First-principles data

Q: What does BLYP give for the (100) surface of LaCuCoP2 (I-4m2) (5.9 Å film)?
A: The density of states within about 0.2 eV of the Fermi energy is 0.682 states/eV per atom, the spin polarization near E_F is -3.39 % and the largest atomic spin magnetic moment is 0.786 Bohr magnetons.

Q: What does r²SCAN+D3(BJ) give for triclinic Li2IrBr2Cl4 (P-1)?
A: The volume per atom is 21 Å3/atom.

Task: estimate the r²SCAN+D3(BJ) result for triclinic ZrS2Br2 (P-1).
Answer: E_form -1.5 eV/atom

Q: What does r²SCAN give for monoclinic SrCa5O6(010) surface (C2/m) (5.1 Å thin film)?
A: The conduction band minimum below the vacuum level is 1.7 eV.

Q: What does PBEsol give for the (100) surface of YPt5Al2 (I4/mmm) (8.1 Å film)?
A: The density of states within about 0.2 eV of the Fermi energy is 0.428 states/eV per atom.

Task: estimate the r²SCAN result for Hf on the Sc site (Hf_Sc) in cubic CaScZn4 (F-43m) (site fraction 1/4).
Answer: density of states within about 0.4 eV of the Fermi energy 0.501 states/eV per atom

Q: What does PET-MAD-S 1.6 (machine-learned potential) give for tetragonal Ta8Mo (I4/mmm)?
A: The lowest q = 0 optical phonon frequency ν_opt (minus sign if imaginary) is 63.39 cm⁻¹.

Q: What does MACE-MPA-0 (machine-learned potential) give for hexagonal Ti3Ni3GeSi2(10-10) surface (P-62m) (10.5 Å thin film)?
A: The surface energy σ is 2.6 J/m².

Task: estimate the PBEsol+D3 result for a neutral C-site vacancy (V_C) in gamma-K2CO3 (24-atom cell, chemical potentials of the pure elements) (remark: doubtful: it includes the strain energy of another functional's geometry).
Answer: defect formation energy 6.5 eV

Task: estimate the LDA result for trigonal Ir2Rh(0001) surface (P-3m1) (13.2 Å thin film) (remark: doubtful: it includes the strain energy of another functional's geometry).
Answer: surface energy σ 2.9 J/m²

Task: estimate the PBEsol result for rhombohedral CaSn2 (R-3m).
Answer: single-crystal elastic constant C33 51.98 GPa, single-crystal elastic constant C44 29.90 GPa and Poisson's ratio from the Hill-averaged bulk and shear moduli 0.269

Q: What does vdW-DF give for tetragonal ordered Sr0.8Ca0.2O(110) surface (I4/m) (16.9 Å thin film)?
A: The conduction band minimum below the vacuum level is 0.3 eV.